First-principles data

Calculations on the gas-phase reaction BiH2Me → BiH2 + Me with ωB97M-V//PBE0-D3(BJ) (remark: not checked against measurements) yield a bond dissociation enthalpy at 298 K of 202.8 kJ mol⁻¹, a Gibbs energy change on reaction at 298 K and 1 bar of 160 kJ mol⁻¹, a Gibbs energy change on reaction at 500 K and 1 bar of 131 kJ mol⁻¹ and a Gibbs energy change on reaction at 700 K and 1 bar of 102 kJ mol⁻¹. With r²SCAN-D4//PBE0-D3(BJ), we obtain for the gas-phase reaction SrBr2 → SrBr + Br (remark: not checked against measurements) a bond dissociation enthalpy at 298 K of 421.8 kJ mol⁻¹. With ωB97M-V//PBE0-D3(BJ), we obtain for the gas-phase reaction Zn(OiPr)2 → Zn(OiPr) + OiPr (remark: not checked against measurements) a bond dissociation enthalpy at 298 K of 355.6 kJ mol⁻¹, a Gibbs energy change on reaction at 298 K and 1 bar of 301 kJ mol⁻¹, a Gibbs energy change on reaction at 500 K and 1 bar of 260 kJ mol⁻¹ and a Gibbs energy change on reaction at 700 K and 1 bar of 220 kJ mol⁻¹. With r²SCAN-D4//PBE0-D3(BJ), we obtain for the gas-phase reaction Pt(CO)2 → Pt(CO) + CO (remark: not checked against measurements) a bond dissociation enthalpy at 298 K of 224.0 kJ mol⁻¹.